Computed values

Sb on Ti's site in amorphous Ru50Ti50, mean over sites
functional: PBEsol on r2SCAN geometries
remark: the same calculation in r2SCAN missed its lab check; a learned potential made the glass; only 1 site gave a value; sites were chosen for an easy hop of the host's atom
vacancy-hop activation energy relative to Ti self-diffusion (migration barrier difference minus binding energy): -0.53 eV

Mg substituted at the Ti position in non-crystalline Ru50Ti50, average over sites
functional: PBEsol on r2SCAN geometries
remark: the same calculation in r2SCAN missed its lab check; a learned potential made the glass; only 1 site gave a value; sites were chosen for an easy hop of the host's atom
vacancy-hop activation energy relative to Ti self-diffusion (migration barrier difference minus binding energy): -0.54 eV

B substituted at the Ti position in non-crystalline Ru50Ti50, average over sites
functional: RPBE on r2SCAN geometries
remark: the same calculation in r2SCAN missed its lab check; a learned potential made the glass; only 1 site gave a value; sites were chosen for an easy hop of the host's atom
vacancy-hop activation energy relative to Ti self-diffusion (migration barrier difference minus binding energy): -1.22 eV